Relaxed structures from a DFT study of Ir on In's site in In3AlAs4 (P-43m)

They can include metastable forms and reference structures, such as a clean host or a free molecule. Learned potentials proposed many of the starting structures, and made any amorphous part.

A periodic cell (Al6As24In17Ir), relaxed in r2SCAN+rVV10 with forces of up to 0.10 eV/Å left:
48
Lattice="-5.9727 -5.9727 5.9727 -5.9727 5.9727 5.9727 -5.9727 0 -11.9455" pbc="T T T"
As -7.369 -1.393 -10.541
In -8.823 0.137 -8.975
As -7.264 1.68 -7.442
As -10.476 4.519 -7.393
In -8.947 -2.974 -6.072
Al -11.887 -0.073 -5.961
Al -5.985 0.083 -5.955
In -8.955 2.983 -5.896
As -10.636 -4.39 -4.614
As -7.447 -1.405 -4.58
As -10.525 1.399 -4.516
As -4.566 1.45 -4.48
As -13.147 -1.66 -4.441
Ir -11.833 -3.072 -2.999
In -6.001 -2.971 -3.007
In -14.817 -0.132 -3.009
In -2.99 -0.025 -2.995
In -11.944 3.003 -2.989
In -9.077 -0.128 -2.947
In -6.026 2.996 -2.93
As -10.764 -1.583 -1.439
As -4.547 -1.445 -1.426
As -13.356 1.4 -1.45
As -7.475 1.371 -1.44
As -10.555 4.588 -1.409
In -9.014 -2.983 0.019
Al -5.979 0.001 -0.007
In -8.973 2.996 -0.016
Al -12.004 -0.02 0.057
As -7.416 -1.42 1.419
As -10.522 1.428 1.423
As -4.525 1.436 1.404
As -7.392 4.517 1.434
As -13.451 -1.375 1.527
In -5.916 -2.974 2.933
In -8.96 0.012 2.998
In -15.061 0.128 2.993
In -5.95 2.956 3.005
As -7.386 -4.526 4.47
As -4.468 -1.364 4.455
As -10.505 -1.425 4.57
As -7.382 1.386 4.592
As -13.401 1.458 4.557
In -8.901 -2.998 5.965
Al -11.949 0.009 5.981
In -8.948 2.983 5.988
As -10.445 1.368 7.421
Al -11.945 0.022 11.864

A periodic cell (Al6As24In17Ir, atomic moments summing to 1.3 μB), relaxed in r2SCAN+rVV10:
48
Lattice="-5.9727 -5.9727 5.9727 -5.9727 5.9727 5.9727 -5.9727 0 -11.9455" pbc="T T T"
In -8.864 0.04 -8.966
As -7.221 1.517 -7.479
In -9.04 -2.989 -5.954
Al -11.893 0.019 -5.986
In -8.873 2.984 -5.993
Al -5.972 -0.008 -5.948
As -10.481 1.455 -4.56
As -10.693 -4.452 -4.459
As -13.163 -1.506 -4.462
As -7.449 -1.433 -4.543
As -4.56 1.436 -4.517
Ir -11.948 -2.987 -2.986
In -6.001 -2.992 -2.993
In -14.852 -0.043 -3.002
In -9.033 -0.044 -2.971
In -2.985 0 -2.987
In -11.943 2.989 -2.986
In -5.988 2.993 -2.949
As -10.729 -1.509 -1.513
As -16.437 -1.43 -1.426
As -4.552 -1.434 -1.44
As -7.434 1.396 -1.429
As -13.405 1.457 -1.411
As -10.523 4.53 -1.4
In -9.04 -2.981 -0.043
Al -11.995 0.018 0.015
Al -5.967 0.002 0.001
In -8.951 2.974 0.015
As -7.429 -1.44 1.394
As -10.52 1.418 1.435
As -4.508 1.43 1.425
As -7.391 4.535 1.441
As -13.396 -1.394 1.478
In -5.949 -2.982 2.948
In -15.021 0.041 2.994
In -8.956 -0.012 2.986
In -5.936 2.984 2.991
As -7.379 -4.538 4.516
As -4.518 -1.393 4.498
As -13.404 1.43 4.548
As -7.39 1.42 4.536
As -10.488 -1.436 4.579
In -8.873 -2.981 6.01
Al -11.95 0.002 5.976
In -8.965 2.974 5.953
As -10.479 1.397 7.4
As -7.392 4.527 7.374
Al -11.943 -0.007 11.925

A periodic cell (Al6As24In17Ir, charge +2), relaxed in r2SCAN+rVV10:
48
Lattice="-5.9727 -5.9727 5.9727 -5.9727 5.9727 5.9727 -5.9727 0 -11.9455" pbc="T T T"
As -7.301 1.577 -7.536
As -10.55 4.584 -7.344
In -8.98 -2.937 -5.982
Al -11.896 -0.016 -5.958
Al -5.912 0.041 -6.005
In -8.958 3.034 -5.965
As -7.391 -1.394 -4.597
As -10.505 1.435 -4.549
As -4.553 1.456 -4.528
As -10.651 -4.384 -4.399
As -13.256 -1.573 -4.408
Ir -11.963 -2.976 -2.979
In -8.963 -0.021 -3.032
In -2.994 -0.008 -2.989
In -11.954 2.998 -2.989
In -5.995 2.983 -2.955
In -14.943 -0.022 -2.94
As -10.661 -1.571 -1.564
As -4.555 -1.438 -1.448
As -13.405 1.442 -1.423
As -7.442 1.396 -1.434
As -10.515 4.531 -1.424
In -8.959 -3.037 -0.022
Al -12.018 -0.014 -0.016
Al -5.989 -0.015 -0.016
Al -0.085 0.044 0.034
In -8.951 2.972 0.015
As -7.432 -1.44 1.396
As -1.452 -1.444 1.424
As -10.515 1.376 1.388
As -4.592 1.434 1.442
As -7.405 4.532 1.447
As -13.403 -1.402 1.463
In -5.964 -2.994 2.944
In -2.976 0.028 2.934
In -11.932 2.983 2.929
In -14.964 0.034 3.041
In -8.966 -0.026 2.983
In -5.999 2.985 3.039
As -7.409 -4.515 4.522
As -4.54 -1.407 4.512
As -13.34 1.435 4.528
As -10.505 -1.437 4.569
As -7.415 1.376 4.578
In -8.982 2.97 5.949
In -8.977 -3.035 5.986
Al -11.949 -0.016 5.986
As -10.488 1.392 7.399

A periodic cell (Al6As24In17Ir, charge +4), relaxed in r2SCAN+rVV10:
48
Lattice="-5.9727 -5.9727 5.9727 -5.9727 5.9727 5.9727 -5.9727 0 -11.9455" pbc="T T T"
As -7.256 1.573 -7.541
In -8.928 -2.943 -5.983
Al -11.899 -0.026 -5.962
Al -5.881 0.027 -6.016
In -9.005 3.025 -5.98
As -7.346 -1.402 -4.607
As -4.554 1.479 -4.561
As -10.504 1.394 -4.546
As -10.698 -4.382 -4.416
As -13.24 -1.579 -4.404
Ir -11.965 -2.984 -2.99
In -8.923 -0.035 -3.047
In -2.996 -0.002 -3.001
In -11.95 2.961 -3.002
In -6.001 2.966 -2.964
As -10.679 -1.581 -1.582
As -10.518 4.527 -1.46
As -4.551 -1.425 -1.444
As -13.4 1.408 -1.442
As -7.429 1.383 -1.429
In -8.923 -3.035 -0.025
Al -12.009 -0.021 -0.025
Al -5.979 -0.016 -0.01
Al -0.117 0.037 0.022
In -8.953 2.962 -0.002
As -13.388 -1.427 1.425
As -7.412 -1.436 1.397
As -10.516 1.364 1.372
As -7.409 4.539 1.428
As -4.602 1.436 1.458
In -5.962 -3.007 2.941
In -3.017 -0.009 2.929
In -11.899 2.98 2.932
In -14.923 0.004 3.021
In -8.97 -0.03 2.976
In -6.03 2.978 3.026
As -7.416 -4.491 4.536
As -4.554 -1.434 4.534
As -13.332 1.44 4.498
As -10.527 -1.433 4.556
As -7.413 1.361 4.583
As -4.623 4.576 4.6
In -8.99 2.96 5.949
In -9.02 -3.035 5.973
Al -11.963 -0.019 5.965
As -10.508 1.382 7.381
As -7.416 4.525 7.41
In -9.016 -0.031 9.011

A periodic cell (Al6As24In17Ir, charge -2), relaxed in r2SCAN+rVV10:
48
Lattice="-5.9727 -5.9727 5.9727 -5.9727 5.9727 5.9727 -5.9727 0 -11.9455" pbc="T T T"
In -8.788 0.041 -8.93
As -7.118 1.491 -7.487
In -8.782 2.921 -6.034
In -9.124 -3.048 -5.938
Al -6.06 -0.058 -5.916
As -10.459 1.457 -4.587
As -10.772 -4.515 -4.504
As -13.037 -1.512 -4.481
As -7.527 -1.477 -4.502
As -4.584 1.407 -4.525
In -14.753 -0.08 -3.067
Ir -11.884 -3.006 -2.994
In -6.05 -2.992 -2.96
In -2.983 0.005 -3.001
In -11.934 2.961 -2.999
In -9.105 -0.062 -2.916
As -16.356 -1.48 -1.487
As -10.812 -1.475 -1.482
As -4.557 -1.433 -1.444
As -7.418 1.399 -1.433
As -13.407 1.46 -1.403
As -10.547 4.52 -1.387
In -9.119 -2.947 -0.076
Al -11.975 0.048 0.046
Al -5.949 0.015 0.009
In -8.949 2.973 0.003
As -7.428 -1.446 1.377
As -4.436 1.415 1.405
As -7.378 4.534 1.425
As -13.39 -1.395 1.485
As -10.522 1.459 1.473
In -5.938 -2.982 2.932
In -15.085 0.03 2.946
In -5.882 2.975 2.939
In -11.942 -2.972 3.022
In -8.944 -0.005 2.979
As -7.351 -4.566 4.497
As -4.514 -1.39 4.475
As -13.463 1.414 4.55
As -7.373 1.454 4.492
As -10.464 -1.438 4.585
Al -5.932 0.035 5.931
In -8.963 2.968 5.944
Al -5.899 5.896 5.888
In -8.775 -2.946 6.032
Al -11.955 0.011 5.952
As -7.371 4.513 7.345
As -10.471 1.381 7.389

A periodic cell (Al6As24In17Ir, charge -2, atomic moments summing to 1.3 μB), relaxed in r2SCAN+rVV10:
48
Lattice="-5.9727 -5.9727 5.9727 -5.9727 5.9727 5.9727 -5.9727 0 -11.9455" pbc="T T T"
In -8.862 0.067 -8.912
As -7.183 1.605 -7.59
As -10.495 -1.392 -7.419
In -9.041 -3.029 -5.95
Al -6.038 0.047 -6.014
In -8.861 2.91 -6.042
Al -11.954 -0.057 -5.913
As -7.471 -1.406 -4.559
As -10.498 1.436 -4.563
As -10.675 -4.522 -4.541
As -4.569 1.423 -4.541
As -13.146 -1.614 -4.37
Ir -11.695 -2.987 -2.986
In -6.03 -2.945 -2.982
In -14.83 -0.087 -3.045
In -2.995 0.007 -2.995
In -11.946 2.975 -2.997
In -9.06 -0.05 -2.934
As -16.436 -1.468 -1.455
As -10.696 -1.448 -1.428
As -4.557 -1.422 -1.422
As -13.398 1.44 -1.425
As -7.423 1.418 -1.434
As -10.541 4.552 -1.418
In -9.046 -2.937 -0.033
Al -11.966 0.041 0.041
Al -5.981 0.016 0.016
In -8.969 2.993 -0.005
As -13.401 -1.418 1.445
As -7.418 -1.432 1.427
As -4.503 1.417 1.416
As -7.397 4.533 1.437
As -10.527 1.471 1.471
In -15.026 0.037 2.933
In -11.957 -2.972 2.996
In -5.953 -2.977 2.99
In -8.967 0.006 3.001
In -5.938 2.954 2.983
As -7.402 -4.547 4.531
As -13.437 1.443 4.536
As -10.505 -1.435 4.575
As -7.393 1.409 4.565
Al -5.949 5.924 5.918
In -8.865 -2.935 6.046
Al -11.966 0.021 5.96
In -8.973 2.972 5.978
As -10.505 1.4 7.416
As -7.406 4.539 7.384

A periodic cell (Al6As24In17Ir, charge -4), relaxed in r2SCAN+rVV10:
48
Lattice="-5.9727 -5.9727 5.9727 -5.9727 5.9727 5.9727 -5.9727 0 -11.9455" pbc="T T T"
As -7.391 -1.412 -10.498
In -8.864 0.048 -8.823
As -7.153 1.567 -7.559
As -10.504 -1.42 -7.354
In -8.844 2.861 -6.061
Al -6.06 0.008 -5.984
In -9.054 -3.086 -5.878
Al -11.972 -0.016 -5.914
As -4.542 1.408 -4.557
As -7.471 -1.435 -4.517
As -10.491 1.432 -4.546
As -10.71 -4.445 -4.406
As -13.167 -1.546 -4.413
In -14.822 -0.051 -3.065
In -6.027 -2.961 -2.958
Ir -11.894 -2.948 -2.999
In -2.978 0.016 -2.977
In -11.934 2.962 -2.976
In -9.05 -0.05 -2.895
As -10.698 -1.53 -1.532
As -16.399 -1.445 -1.44
As -4.554 -1.409 -1.405
As -13.382 1.435 -1.407
As -7.374 1.448 -1.432
As -10.517 4.566 -1.422
In -9.045 -2.898 -0.058
Al -17.825 -0.016 0.021
Al -11.909 -0.011 -0.027
Al -5.959 0.05 0.049
In -8.956 3 -0.01
As -13.369 -1.441 1.393
As -7.407 -1.405 1.446
As -4.459 1.428 1.448
As -7.38 4.557 1.427
As -10.528 1.474 1.457
In -14.994 0.029 2.874
In -11.922 -2.956 2.964
In -5.972 -2.955 3.031
In -8.951 0.054 3.002
In -5.903 3.004 2.975
As -13.443 1.431 4.541
As -7.373 1.475 4.545
As -7.382 -4.568 4.576
As -10.5 -1.403 4.557
In -8.854 -2.899 6.047
Al -11.951 0.049 5.95
In -8.953 3.002 6.001
As -10.529 1.446 7.424

A periodic cell (Al6As24In17Ir, charge -3, atomic moments summing to 0.6 μB), relaxed in r2SCAN+rVV10:
48
Lattice="-5.9727 -5.9727 5.9727 -5.9727 5.9727 5.9727 -5.9727 0 -11.9455" pbc="T T T"
In -8.83 0.027 -8.892
As -7.16 1.515 -7.526
Al -11.944 -0.004 -5.97
Al -6.069 -0.032 -5.958
In -8.817 2.89 -6.048
In -9.081 -3.071 -5.927
As -10.477 1.436 -4.578
As -10.723 -4.488 -4.475
As -7.5 -1.464 -4.514
As -4.568 1.4 -4.55
As -13.098 -1.547 -4.446
In -14.785 -0.073 -3.081
Ir -11.882 -3.006 -2.995
In -6.04 -2.987 -2.965
In -2.982 0.003 -2.999
In -11.932 2.951 -2.998
In -9.077 -0.059 -2.913
As -16.376 -1.469 -1.477
As -10.748 -1.509 -1.517
As -4.555 -1.43 -1.433
As -13.391 1.439 -1.418
As -7.396 1.417 -1.44
As -10.537 4.536 -1.409
In -9.085 -2.93 -0.073
Al -17.828 -0.05 -0.045
Al -11.937 0.011 -0.002
Al -5.954 0.024 0.018
In -8.954 2.98 -0.011
As -13.378 -1.419 1.433
As -7.419 -1.434 1.4
As -4.445 1.411 1.415
As -7.379 4.536 1.42
As -10.525 1.459 1.458
In -15.041 0.021 2.909
In -5.89 2.977 2.948
In -11.935 -2.971 2.986
In -5.958 -2.978 2.971
In -8.948 0.015 2.982
As -7.37 -4.574 4.527
As -4.528 -1.413 4.52
As -13.454 1.414 4.541
As -7.372 1.455 4.51
As -10.481 -1.428 4.564
Al -11.954 0.021 5.944
In -8.813 -2.926 6.033
In -8.954 2.978 5.964
As -10.499 1.407 7.396
As -7.374 4.529 7.37

A periodic cell (Al6As24In17Ir, charge -1, atomic moments summing to 0.7 μB), relaxed in r2SCAN+rVV10:
48
Lattice="-5.9727 -5.9727 5.9727 -5.9727 5.9727 5.9727 -5.9727 0 -11.9455" pbc="T T T"
In -8.826 0.065 -8.951
As -7.158 1.578 -7.553
In -9.078 -3.008 -5.958
Al -11.901 -0.012 -5.957
Al -6.03 0.018 -5.971
In -8.827 2.946 -6.02
As -10.735 -4.532 -4.56
As -10.475 1.459 -4.569
As -7.498 -1.419 -4.543
As -4.586 1.433 -4.521
As -13.093 -1.571 -4.409
Ir -11.728 -2.987 -2.992
In -6.042 -2.957 -2.975
In -14.804 -0.083 -3.024
In -3.001 0.004 -3.001
In -11.946 2.982 -2.995
In -9.08 -0.046 -2.931
In -5.989 3.002 -2.94
As -16.411 -1.483 -1.468
As -10.777 -1.427 -1.422
As -4.559 -1.427 -1.432
As -7.438 1.403 -1.422
As -13.408 1.46 -1.407
As -10.55 4.537 -1.394
In -9.08 -2.946 -0.038
Al -5.973 0.006 0.008
In -8.963 2.987 0.011
Al -11.996 0.077 0.08
As -7.432 -1.436 1.406
As -4.489 1.415 1.409
As -7.392 4.532 1.441
As -13.405 -1.391 1.491
As -10.523 1.47 1.486
In -5.944 -2.979 2.952
In -15.067 0.044 2.965
In -8.962 -0.006 3.003
In -5.928 2.95 2.971
As -7.383 -4.551 4.502
As -4.512 -1.377 4.485
As -13.449 1.441 4.546
As -10.484 -1.44 4.599
As -7.386 1.411 4.551
Al -5.955 5.896 5.878
In -8.827 -2.966 6.04
Al -11.965 0.014 5.969
In -8.977 2.963 5.958
As -10.48 1.38 7.41
As -7.397 4.522 7.359

A periodic cell (Al6As24In17Ir, charge -1, atomic moments summing to 2 μB), relaxed in r2SCAN+rVV10:
48
Lattice="-5.9727 -5.9727 5.9727 -5.9727 5.9727 5.9727 -5.9727 0 -11.9455" pbc="T T T"
In -8.914 0.031 -8.926
As -7.283 1.536 -7.512
As -10.503 -1.418 -7.398
Al -5.981 0.029 -6.003
In -8.914 2.954 -6.009
Al -11.935 -5.943 -5.939
In -9 -3.018 -5.938
Al -11.942 -0.028 -5.935
As -7.415 -1.414 -4.566
As -10.498 1.431 -4.547
As -4.54 1.436 -4.547
As -10.635 -4.433 -4.431
As -13.253 -1.536 -4.438
Ir -11.945 -2.981 -2.986
In -5.989 -2.985 -3.009
In -14.884 -0.043 -3.007
In -8.998 -0.044 -2.968
In -2.985 0.004 -2.987
In -11.942 2.982 -2.986
As -10.635 -1.535 -1.537
As -16.47 -1.411 -1.405
As -4.548 -1.433 -1.435
As -13.386 1.433 -1.424
As -7.41 1.417 -1.438
As -10.51 4.547 -1.429
In -8.997 -2.963 -0.047
Al -11.944 -0.028 -0.037
Al -5.971 0.008 0.008
In -8.955 2.982 -0.003
As -13.385 -1.418 1.426
As -7.411 -1.436 1.417
As -1.432 -1.428 1.431
As -10.517 1.415 1.417
As -4.528 1.429 1.439
As -7.393 4.538 1.437
In -11.951 -2.98 2.983
In -5.963 -2.981 2.989
In -14.973 0.033 2.952
In -8.956 0 2.987
In -5.949 2.991 3.009
As -7.401 -4.538 4.547
As -13.385 1.428 4.535
As -10.506 -1.433 4.556
As -7.393 1.416 4.557
In -8.918 -2.962 6.015
Al -11.946 0.009 5.969
In -8.96 2.982 5.973
As -10.503 1.417 7.411

A periodic cell (Al6As24In17Ir, charge +1, atomic moments summing to 0.7 μB), relaxed in r2SCAN+rVV10:
48
Lattice="-5.9727 -5.9727 5.9727 -5.9727 5.9727 5.9727 -5.9727 0 -11.9455" pbc="T T T"
In -8.872 0.091 -9
As -7.28 1.628 -7.474
In -8.959 -2.956 -6.03
Al -11.883 -0.034 -5.976
Al -5.944 0.062 -5.973
In -8.959 3.017 -5.931
As -7.414 -1.402 -4.588
As -10.645 -4.37 -4.507
As -13.202 -1.603 -4.458
As -10.512 1.421 -4.536
As -4.557 1.458 -4.501
Ir -11.917 -3.002 -2.989
In -14.869 -0.077 -2.986
In -9.018 -0.075 -2.994
In -2.988 -0.015 -2.996
In -11.945 3.006 -2.991
In -6.016 2.995 -2.946
As -10.701 -1.574 -1.493
As -16.48 -1.414 -1.404
As -4.546 -1.437 -1.438
As -13.376 1.423 -1.442
As -7.458 1.384 -1.439
As -10.533 4.565 -1.418
In -8.979 -3.009 0.005
Al -12.007 -0.014 0.017
Al -5.978 -0.002 -0.013
In -8.962 2.986 -0.004
As -7.415 -1.425 1.407
As -1.413 -1.412 1.406
As -10.518 1.406 1.404
As -4.549 1.442 1.417
As -7.396 4.529 1.432
As -13.429 -1.38 1.492
In -5.926 -2.979 2.934
In -8.959 -0.003 2.986
In -15.015 0.091 3.014
In -11.948 2.994 2.952
In -5.968 2.979 3.011
As -7.389 -4.518 4.485
As -4.489 -1.379 4.474
As -13.37 1.45 4.542
As -10.505 -1.427 4.56
As -7.392 1.391 4.574
Al -6.004 -5.929 5.944
In -8.937 -3.016 5.955
Al -11.945 0 5.978
In -8.956 2.981 5.964
As -10.459 1.382 7.402

A periodic cell (Al6As24In17Ir, charge +3, atomic moments summing to 0.7 μB), relaxed in r2SCAN+rVV10:
48
Lattice="-5.9727 -5.9727 5.9727 -5.9727 5.9727 5.9727 -5.9727 0 -11.9455" pbc="T T T"
As -7.272 1.573 -7.541
As -10.564 4.578 -7.344
In -8.95 -2.944 -5.989
Al -11.889 -0.02 -5.964
Al -5.89 0.033 -6.011
In -8.974 3.031 -5.968
As -7.363 -1.402 -4.607
As -10.499 1.414 -4.548
As -4.55 1.466 -4.541
As -10.667 -4.387 -4.405
As -13.238 -1.579 -4.409
Ir -11.958 -2.979 -2.984
In -8.933 -0.029 -3.044
In -2.989 -0.005 -2.995
In -11.945 2.984 -2.997
In -5.991 2.976 -2.956
In -14.96 -0.028 -2.938
As -10.662 -1.577 -1.572
As -4.547 -1.431 -1.446
As -13.392 1.423 -1.435
As -7.431 1.389 -1.432
As -10.509 4.529 -1.441
In -8.933 -3.042 -0.019
Al -12.006 -0.018 -0.019
Al -5.98 -0.016 -0.014
Al -0.092 0.042 0.028
In -8.946 2.967 0.008
As -13.387 -1.415 1.446
As -7.418 -1.437 1.397
As -10.509 1.371 1.381
As -7.402 4.536 1.438
As -4.595 1.435 1.451
In -5.957 -2.998 2.941
In -2.99 0.011 2.928
In -11.909 2.983 2.929
In -14.937 0.019 3.033
In -8.961 -0.027 2.981
In -6.009 2.985 3.034
As -7.404 -4.505 4.527
As -4.54 -1.421 4.521
As -13.328 1.437 4.513
As -10.509 -1.433 4.564
As -7.407 1.371 4.582
In -8.982 2.967 5.948
In -8.996 -3.042 5.976
Al -11.95 -0.018 5.978
As -10.491 1.388 7.391
As -7.415 4.528 7.401

A periodic cell (Al12As48In35Ir, charge +1, atomic moments summing to 0.6 μB), relaxed in r2SCAN+rVV10:
96
Lattice="5.9727 11.9455 5.9727 5.9727 5.9727 -11.9455 -5.9727 11.9455 -5.9727" pbc="T T T"
As 1.278 19.512 -16.331
In 0.006 14.941 -14.93
In 2.946 17.977 -14.919
As 1.447 16.486 -13.373
As 4.548 19.349 -13.366
As 4.502 25.287 -13.377
In -2.972 14.947 -11.955
In 2.967 20.896 -11.963
Al 5.963 23.883 -11.95
Al 5.918 6.02 -11.907
In 3.003 8.977 -11.945
Al 0.006 11.944 -11.937
In 3.001 14.923 -11.944
Al 0.059 17.917 -11.928
Al 5.973 17.912 -11.94
As 1.441 13.365 -10.505
As 7.383 13.384 -10.522
As -1.422 16.51 -10.524
As 4.536 16.498 -10.511
As 1.441 19.356 -10.493
As 4.521 22.47 -10.53
As 4.682 10.431 -10.438
In 3.04 6.046 -8.972
In -0.001 8.971 -8.964
Ir 5.896 8.969 -8.969
In 3.014 11.933 -8.956
In 8.897 11.908 -8.975
In -3.007 11.965 -8.957
In 5.968 14.941 -8.957
In 8.943 17.937 -8.972
In 5.972 20.916 -8.957
In 2.988 23.911 -8.959
In -0.009 14.937 -8.941
In 2.999 17.926 -8.933
In 0.005 20.907 -8.938
As 4.738 7.51 -7.476
As 7.256 10.335 -7.546
As 1.428 10.532 -7.411
As -1.471 13.39 -7.369
As 4.548 13.375 -7.404
As 1.427 16.498 -7.389
As 7.404 16.503 -7.407
As 4.559 19.361 -7.384
As 1.438 22.475 -7.401
As 7.419 22.49 -7.404
As 4.56 25.328 -7.399
Al 0.013 5.981 -5.995
In -2.994 8.979 -5.979
In 3.022 8.99 -6.01
Al 5.927 11.89 -6.003
Al -0.01 11.958 -5.968
In 2.984 14.932 -5.966
In 8.946 14.928 -5.981
Al 0.001 17.927 -5.952
Al 5.983 17.92 -5.968
In 2.988 20.915 -5.963
In -3.03 14.974 -5.942
As 1.454 7.42 -4.584
As 7.39 13.333 -4.594
As 4.535 10.515 -4.52
As -1.465 10.559 -4.542
As 1.42 13.382 -4.546
As -1.436 16.496 -4.533
As 4.546 16.499 -4.546
As 10.504 16.489 -4.539
As 1.42 19.375 -4.527
As 7.412 19.375 -4.55
As 4.535 22.483 -4.531
In -2.982 6.003 -3.005
In 2.999 5.999 -2.996
In 0.006 8.99 -3.014
In 2.985 11.978 -2.974
In -0.005 14.936 -2.977
In 5.998 14.939 -3.013
In 2.987 17.936 -2.985
In -0.032 20.916 -2.959
As 1.425 4.56 -1.455
As 7.448 16.527 -1.46
As -1.409 7.411 -1.443
As 4.547 7.403 -1.414
As 1.433 10.524 -1.431
As 4.57 13.397 -1.432
As 1.43 16.502 -1.437
As 4.547 19.367 -1.43
As 1.402 22.513 -1.393
Al 0.021 5.98 -0.02
In 2.988 8.964 0.004
Al 5.98 11.947 -0.002
In 2.994 14.947 -0.011
As 4.539 10.533 1.432
As 1.421 13.396 1.413
As 7.401 13.396 1.41
As 4.549 16.517 1.412
As 1.415 19.362 1.41
In 5.968 14.944 2.964
As 4.539 13.398 4.532

A periodic cell (Al12As48In35Ir, atomic moments summing to 1.3 μB), relaxed in r2SCAN+rVV10:
96
Lattice="5.9727 11.9455 5.9727 5.9727 5.9727 -11.9455 -5.9727 11.9455 -5.9727" pbc="T T T"
As 1.237 19.433 -16.402
In 2.914 17.958 -14.944
As 1.434 16.466 -13.371
As 4.506 19.353 -13.383
As 4.505 25.282 -13.384
Al 5.947 17.929 -11.952
In 2.911 20.915 -11.989
In 3.065 8.972 -11.901
Al 0.02 11.933 -11.939
In -2.974 14.931 -11.949
In 2.996 14.917 -11.943
Al 0.035 17.911 -11.943
Al 5.958 23.879 -11.949
As 1.458 13.344 -10.499
As 7.396 13.389 -10.515
As -1.411 16.486 -10.523
As 4.535 16.494 -10.514
As 1.431 19.344 -10.497
As 4.516 22.445 -10.539
As 4.741 10.432 -10.426
In 3.073 6.023 -8.959
In 0.025 8.963 -8.956
Ir 5.975 8.955 -8.961
In 3.058 11.9 -8.966
In 5.969 14.943 -8.954
In 5.975 20.912 -8.956
In 2.991 23.889 -8.957
In 5.978 26.863 -8.964
In 8.878 11.896 -8.949
In 0.001 14.912 -8.945
In 2.989 17.918 -8.94
As 4.745 7.493 -7.489
As 7.201 10.425 -7.488
As 1.455 10.52 -7.398
As -1.458 13.373 -7.374
As 4.538 13.389 -7.395
As 1.413 16.492 -7.39
As 7.406 16.497 -7.399
As 4.552 19.353 -7.389
As 1.432 22.461 -7.397
As 7.44 22.451 -7.38
As 4.558 25.308 -7.393
Al 0.025 5.977 -5.983
In -2.981 8.957 -5.978
In 3.059 8.952 -6.021
Al 0.002 11.942 -5.972
Al 5.944 11.949 -5.966
In 2.98 14.944 -5.963
In 8.951 14.919 -5.976
Al -0.026 17.912 -5.96
Al 5.994 17.931 -5.962
Al 11.922 17.912 -5.98
In 2.983 20.902 -5.961
In -3.056 14.915 -5.932
As 1.462 7.417 -4.573
As 10.52 16.468 -4.554
As -1.457 10.544 -4.538
As 4.538 10.521 -4.53
As 1.419 13.381 -4.542
As 7.4 13.363 -4.544
As -1.468 16.481 -4.538
As 4.554 16.503 -4.543
As 1.416 19.34 -4.539
As 7.439 19.357 -4.537
As 4.554 22.458 -4.539
In -2.979 5.972 -2.995
In 2.995 5.972 -2.997
In 0.006 8.973 -3.006
In 5.968 8.958 -2.978
In 2.98 11.959 -2.982
In -0.023 14.933 -2.986
In 5.995 14.953 -2.987
In 2.988 17.922 -2.982
In -0.027 20.888 -2.981
In 2.986 23.881 -2.985
As 1.434 4.545 -1.443
As -1.417 7.397 -1.438
As 4.533 7.402 -1.424
As 1.416 10.532 -1.428
As 4.557 13.386 -1.433
As 1.421 16.488 -1.433
As 7.453 16.522 -1.445
As 4.558 19.349 -1.432
As 1.418 22.454 -1.426
Al 0.027 5.976 -0.007
In 2.979 8.97 -0.003
Al 5.976 11.947 -0.001
In 2.99 14.938 -0.006
As 4.542 10.522 1.426
As 1.417 13.383 1.415
As 7.412 13.37 1.422
As 4.559 16.497 1.415
As 1.428 19.336 1.413
In 2.975 11.954 2.974
In 5.98 14.932 2.974
As 4.546 13.375 4.527

A periodic cell (Al12As48In35Ir, charge +2), relaxed in r2SCAN+rVV10:
96
Lattice="5.9727 11.9455 5.9727 5.9727 5.9727 -11.9455 -5.9727 11.9455 -5.9727" pbc="T T T"
As 1.288 19.493 -16.346
In 2.97 17.942 -14.894
As 1.427 16.471 -13.38
As 4.515 25.298 -13.36
As 4.556 13.34 -13.343
Al 0.052 17.948 -11.973
In 3.005 14.93 -11.933
Al 5.977 17.926 -11.935
In 2.982 20.874 -11.948
Al 5.968 23.879 -11.944
As -1.417 16.52 -10.559
As 1.442 13.361 -10.514
As 7.401 13.397 -10.505
As 4.543 16.506 -10.514
As 1.421 19.361 -10.502
As 4.522 22.468 -10.524
As 7.394 25.31 -10.514
As 4.665 10.38 -10.374
Ir 5.969 8.974 -8.959
In 0 14.95 -8.955
In 5.972 14.959 -8.954
In 2.993 17.929 -8.95
In 8.944 17.926 -8.967
In 5.972 20.907 -8.954
In 2.974 23.889 -8.955
In 5.966 26.859 -8.96
In 2.987 11.943 -8.913
As 4.672 7.551 -7.546
As 7.272 10.375 -7.536
As 1.397 10.525 -7.396
As -1.466 13.385 -7.387
As 4.542 13.396 -7.403
As 1.42 16.511 -7.397
As 7.401 16.508 -7.396
As 4.539 19.364 -7.393
As 1.426 22.47 -7.391
As 7.422 22.473 -7.382
As 4.544 25.311 -7.4
In 2.989 9.005 -5.987
Al 5.916 11.924 -5.996
Al -0.022 11.964 -5.955
In 2.97 14.949 -5.965
In 8.935 14.928 -5.98
In -2.999 14.977 -5.954
Al 0.003 17.943 -5.96
Al 5.961 17.923 -5.979
In 2.978 20.914 -5.963
In 8.961 20.873 -5.962
Al 5.967 23.884 -5.963
In 2.992 26.877 -5.98
Al 11.883 17.946 -5.946
As 1.444 7.405 -4.568
As 7.394 13.333 -4.58
As -1.464 10.531 -4.533
As 4.54 10.515 -4.53
As 1.425 13.379 -4.544
As -1.417 16.493 -4.535
As 4.542 16.499 -4.548
As 10.507 16.476 -4.536
As 1.423 19.369 -4.52
As 7.379 19.361 -4.538
As 4.529 22.473 -4.535
In -2.977 5.973 -2.991
In 3.008 5.991 -2.995
In 0.005 8.964 -2.975
In 5.974 8.97 -2.965
In 2.982 11.968 -2.978
In 0.017 14.942 -2.978
In 5.98 14.932 -3.017
In 2.983 17.924 -2.984
In 8.963 17.943 -3.024
In -0.025 20.915 -2.962
In 5.944 20.913 -2.984
In 2.96 23.894 -2.983
As 1.431 4.547 -1.447
As 4.542 7.41 -1.417
As 1.428 10.526 -1.421
As -1.418 13.384 -1.431
As 4.558 13.39 -1.434
As 1.433 16.498 -1.425
As 7.427 16.504 -1.444
As 4.533 19.355 -1.425
As 1.406 22.496 -1.383
Al 0.059 5.956 0.026
In 2.999 8.98 0.005
Al 5.974 11.954 -0.002
In 2.993 14.942 -0.008
Al 5.974 17.923 -0.019
In 2.969 20.902 0.003
As 4.549 10.536 1.439
As 1.43 13.393 1.425
As 7.401 13.385 1.422
As 4.552 16.501 1.416
In 2.975 5.966 2.956
In 5.97 14.94 2.966
As 4.542 13.391 4.53
